First-principles data

[GGA-PBEsol] Ba2MgInZn2Ga4 [C222]: theoretical E_gap = 0.00 eV
[PBEsol+DMFT] WRuSiGe₃ [Cm]: largest local d moment surviving at long times in the paramagnet = 0.101 μB, largest instantaneous d-shell moment m_inst = 1.450 μB, mass enhancement factor = 1.065
[r2SCAN meta-GGA] ε-Bi₂O₃, biaxially strained by +1.5% in the (100) plane: lowest ω_opt(Γ) (< 0 if imaginary) = 31.13 1/cm, orientationally averaged electronic relative permittivity εr,∞ = 5.096, orientationally averaged refractive index in the long-wavelength limit = 2.257; vs experiment: unstrained Bi2O3 (P21/c): refractive index = 2.45 (at 589 nm)
[GGA-PBEsol] LaBN₂ [R-3m], biaxially strained by -1.5% in the (10-10) plane: lowest ω_opt(Γ) (< 0 if imaginary) = 212.9 1/cm, lattice thermal conductivity (κxx + κyy + κzz)/3 at 300 K = 15.79 W/mK, in-plane (⊥ c) lattice thermal conductivity at 300 K = 16.04 W/mK, c-axis κ_lat at 300 K = 15.30 W/mK, direction-averaged lattice contribution to the thermal conductivity at 300 K with every element isotopically pure = 15.84 W/mK